Simulation summary

ωB97M-V//r²SCAN+rVV10 with a CCSD(T) cluster correction gives the reaction OH* + CF3C2H4SH → C3H4F3S* + H2O on OH-terminated amorphous SiO₂ (4.1 OH nm⁻²) (1.45 nm² surface unit cell) (remark: r2SCAN+rVV10 missed its lab check on barriers; an unconfirmed saddle; one patch of a glass that a learned potential made; the slab has a lower form) a transition-state energy (relative to the separated reactants) of 0.89 eV. rev-vdW-DF2//r²SCAN+rVV10 gives the reaction Hf(NMe2)4 → C8H23HfN4* + H* (by C-H scission; Hf(NMe2)4 = tetrakis(dimethylamido)hafnium) at a full inhibitor layer of methoxytrimethylsilane (bound by SiMe3(OMe) → SiC4H11O* + ½ H2; 2.5 per nm²) on clean (0001) facet of Ru (1.57 nm² surface unit cell) (remark: not checked against measurements) a transition-state energy (relative to the separated reactants) of 0.47 eV, an activation barrier (from the adsorbed state) of 1.07 eV, a shift of the transition-state energy by the inhibitor (inhibited less uninhibited surface, each at its best site) of 3.31 eV and a reaction energy (from the separated reactants to the adsorbed products) of -0.02 eV. r²SCAN+rVV10 gives the reaction N-H* + Ru(tmm)(CO)3 → N-Ru(CO)3(tmm·H)* (Ru(tmm)(CO)3 = tricarbonyl(trimethylenemethane)ruthenium) at a full inhibitor layer of benzotriazole (bound by benzotriazole + NH2* → C6H4N3* + NH3; 3.4 per nm²), less one molecule per cell, on a-Si₃N₄ slab terminated by NH₂ (4.3 nm⁻²) and NH (4.3 nm⁻²) (1.16 nm² surface unit cell) (remark: not checked against measurements; from a constrained structure, not a true saddle; its edge-sharing tetrahedra may be unusually reactive; one patch of a glass that a learned potential made; the slab has a lower form; the true top may be higher) a transition-state energy (relative to the separated reactants) of 0.68 eV, an activation barrier (from the adsorbed state) of 1.42 eV and a shift of the transition-state energy by the inhibitor (inhibited less uninhibited surface, each at its best site) of 0.31 eV. rev-vdW-DF2//r²SCAN+rVV10 predicts that the reaction SiH3(nBu) → SiH2(nBu)* + H* (SiH3(nBu) = butylsilane) on OH-terminated amorphous Al₂O₃ (7.2 OH nm⁻²) (1.11 nm² surface unit cell) (remark: r2SCAN+rVV10 missed its lab check on barriers; one patch of a glass that a learned potential made; the slab has a lower form) has a transition-state energy (relative to the separated reactants) of 0.27 eV.